DFT results

At the r²SCAN-L level, CuGe2P3 in Imm2 shows an energy of formation of -0.1 eV/atom.
At the LDA level, NiRu in Pm-3m shows an energy of formation of 0.3 eV/atom.
At the BLYP level, CdSc₂CSn in No. 123 shows an energy of formation of -0.4 eV/atom.
At the PET-OMat-S (machine-learned potential) level, Pb2CdBeTe4 in P3m1 shows an energy of formation of -0.2 eV/atom.
According to PET-OMat-S (machine-learned potential), ScTiNi₂ in No. 123 has an energy of formation of -0.4 eV/atom.
At the HSE06 level, CaLi4As2 in R-3m shows an energy of formation of -1.0 eV/atom.
At the HSE06+D3(BJ) level, TiNb₃S₄Se₄ in No. 156 shows an energy of formation of -1.2 eV/atom.
According to PBE+U, PtFeGe₂O₆ in No. 65 has an energy of formation of -1.6 eV/atom.
At the SevenNet-l3i5 (machine-learned potential) level, Ni2Co4Al3 in P-3m1 shows an energy of formation of -0.3 eV/atom.
At the r²SCAN level, LiTiPtGa in No. 216 shows an energy of formation of -0.9 eV/atom.
According to r²SCAN, Sr2Ti2Bi2OF2 in I4/mmm has an energy of formation of -2.4 eV/atom.
At the GGA-PBEsol level, Lu₂ScCuO₆ in No. 2 shows an energy of formation of -2.9 eV/atom.
According to LDA, LiNi₅ in No. 189 (remark: doubtful: it includes the strain energy of another functional's geometry) has an energy of formation of 0.0 eV/atom.
At the GGA-PBEsol level, HfNiC2 in P4/nmm shows an energy of formation of -0.3 eV/atom.
At the HSE06 level, ordered MgS₀.₆Se₀.₄ in No. 71 (remark: doubtful: it includes the strain energy of another functional's geometry) shows an energy of formation of -1.5 eV/atom.
According to LDA, Mg₃Cu₄Al in No. 139 has an energy of formation of -0.1 eV/atom.